Calculated properties

## selenium dioxide (SeO2) (space group No. 6)
r²SCAN+rVV10 results
net spin moment: 0.00 μB/atom

## Li7N4Nb (space group No. 121)
r²SCAN results
net spin moment: 0.00 μB/atom

## Cl5FeTl3 (space group No. 140)
r²SCAN results
net spin moment: 0.00 μB/atom

## Gd2MgMnO6 (space group No. 148)
r²SCAN+U results
net spin moment: 0.00 μB/atom

## Bi7Cs3 (space group No. 146)
GGA-PBE results
net spin moment: 0.00 μB/atom

## F4MnPd (space group No. 65)
r²SCAN+U results
net spin moment: 0.50 μB/atom

## KP2Rh2 (space group No. 139)
r²SCAN results
net spin moment: 0.00 μB/atom

## Si3H3OBr7·H2O (space group No. 1)
r²SCAN+D4 results
net spin moment: 0.00 μB/atom

## Al2CrS4 (space group No. 82)
r²SCAN results
net spin moment: 0.00 μB/atom

## lithium triborate (LiB3O5) (space group No. 1)
r²SCAN+D4 results
net spin moment: 0.00 μB/atom

## CsNaZrSe3 (space group Cmcm)
r²SCAN results
net spin moment: 0.00 μB/atom

## Cl5KMnRb2 (space group No. 123)
r²SCAN+rVV10 results
net spin moment: 0.00 μB/atom